Computed values

formula, space group, system, functional, result, measured
WLu6O12, R-3, -, HSE06, net moment 0.00 μB/atom, -
CuGe2P3, Imm2, -, r2SCAN, energy of formation -0.14 eV/atom, -
Tl4Ge8S3, R-3m, -, r²SCAN+rVV10, energy of formation -0.20 eV/atom, -
PdOs15Si16, R3, -, r2SCAN, energy of formation -0.36 eV/atom, -
A15 SnTa3, -, -, PBEsol, net moment 0.00 μB/atom, -
MgYSi2O5N, C2, -, HSE06, calculated least direct gap 6.52 eV; calculated band gap with spin-orbit coupling 6.48 eV, -
CsGeTe2, P21/c, -, G0W0 from r²SCAN (with r²SCAN's spin-orbit coupling added), calculated least direct gap by G0W0 with spin-orbit coupling 1.60 eV; calculated excess of the least direct gap over the band gap by G0W0 with spin-orbit coupling 0.06 eV, -
magnesium silicon arsenide(1 1 0), C222, -, r2SCAN, surface energy 0.79 J/m2, -
Ti2Cu7NaSe8, F-43m, -, HSE06, energy of formation -0.74 eV/atom, -
tungsten trioxide, P31m, -, "r²SCAN, of the electrons alone, at long wavelengths", birefringence 0.158; refractive index 2.178, "WO3 (P21/c): size of the birefringence = 0.42 (single crystal, 298 K, maximum birefringence, modified Chaulnes method), refractive index = 2.3"
Ru2BaGe2, I4/mmm, -, PBEsol, bulk modulus 69 GPa, -
BaAgCuSiSe4, Cc, -, r2SCAN, calculated least direct gap 1.87 eV, -
CdAg2SiTe4, I-42m, temperature: 300, "Boltzmann equation in PET-MAD, on a structure that the potential relaxed and DFT didn't", "mean lattice thermal conductivity at 300 K by the Boltzmann equation in a learned potential 1.34 W/(m K); lattice thermal conductivity in its best direction at 300 K by the Boltzmann equation in a learned potential 1.37 W/(m K); lattice thermal conductivity in its worst direction at 300 K by the Boltzmann equation in a learned potential 1.26 W/(m K); ratio of the best direction's lattice thermal conductivity to the worst's at 300 K by the Boltzmann equation in a learned potential 1.09; mean lattice thermal conductivity with one isotope of each element at 300 K by the Boltzmann equation in a learned potential 1.36 W/(m K); mean width of the phonons, as a share of their frequency, at 300 K by the Boltzmann equation in a learned potential 3.91 %", -
Mo2VLa2TlO12, P-1, -, Boltzmann equation in r²SCAN, "share of the lattice thermal conductivity that is tunnelling between modes at 300 K by the Boltzmann equation in r2SCAN 52.29 %; ratio of the best direction's lattice thermal conductivity to the worst's at 300 K by the Boltzmann equation in r2SCAN 1.66; lattice thermal conductivity in its worst direction at 300 K by the Boltzmann equation in r2SCAN 0.56 W/(m K); mean width of the phonons, as a share of their frequency, in r2SCAN at 300 K 4.6 %; mean lattice thermal conductivity at 300 K by the Boltzmann equation in r2SCAN 0.79 W/(m K)", -
Ruddlesden-Popper barium orthostannate, I4/mmm, -, r2SCAN, lattice thermal conductivity along a at 300 K by the Boltzmann equation in r2SCAN 6.70 W/(m K); lattice thermal conductivity along b at 300 K by the Boltzmann equation in r2SCAN 6.70 W/(m K); lattice thermal conductivity along c at 300 K by the Boltzmann equation in r2SCAN 5.01 W/(m K); free path beyond which half of the heat is carried at 300 K by the Boltzmann equation in r2SCAN 45.2 nm; mean lattice thermal conductivity with one isotope of each element at 300 K by the Boltzmann equation in r2SCAN 6.17 W/(m K); share of the heat-carrying phonons' scattering that is by four-phonon collisions at 300 K by the Boltzmann equation in r2SCAN 8.2 %, -
MoW3Hg2Se6S2, P-3m1, -, r²SCAN+rVV10, density 8.95 g/cm³; energy above competing phases 11 meV/atom; cohesive energy 4.52 eV/atom, -
WTeSe, P63mc, -, HSE06, calculated least direct gap 1.71 eV, -
monoclinic lanthanum dititanate, -, temperature: 300, r²SCAN+U, lattice thermal conductivity along c at 300 K by the Boltzmann equation in r2SCAN+U 1.24 W/(m K), -
PdCoBi2O5, P2/m, -, r²SCAN+U, density 8.68 g/cm³; energy above competing phases 121 meV/atom, -
Pd3K4Cs2C6, C2221, -, r2SCAN, volume 25.9 Å³/atom, -
CoCdCs2O4, I-4, -, r²SCAN+U, largest atomic moment 2.99 μB; magnetisation 0.00 T; lead of parallel spins over the best other order -24 meV per magnetic atom, -
Na3LaN, P4/nmm, -, r2SCAN, volume 29.6 Å³/atom, -
AlHfB4, P6/mmm, -, r2SCAN, root-mean-square Fermi velocity 7.41 10⁵ m/s, -
SnGa2ZnN4, P-42m, -, DD-r²SCANH with spin-orbit coupling, excess of the least direct gap over the band gap by DD-r2SCANH 0.00 eV, -